{"compound": "hexagonal KAs4O6Br", "space_group": "P6/mmm", "method": "DFT-PBEsol", "shear modulus (Hill average) [GPa]": 15.51, "Young's modulus (Hill average) [GPa]": 41.15, "elastic constant C11 [GPa]": 144.5, "elastic constant C12 [GPa]": 56.11, "elastic constant C13 [GPa]": 7.77}